formula & space group & functional & remark & ΔH$_{mix}$ relative to Ga$_{4}$P$_{3}$As (Amm2) and Al$_{4}$P$_{3}$As (Amm2) [meV/atom] \\
\hline
Al3GaP3As & Amm2 & GGA-PBEsol & - & -1.406 \\
ordered Al$_{0.25}$Ga$_{0.75}$P$_{0.75}$As$_{0.25}$ & Amm2, #38 & HSE03 & doubtful: it includes the strain energy of another functional's geometry & -2.200 \\